Simulation summary

LiFeBr4 [I-4, No. 82]; r2SCAN; mean electron mass: 4.46 m_e
Fr4Na4Te3Se [I4mm]; PBEsol; mean electron mass: 0.18 m_e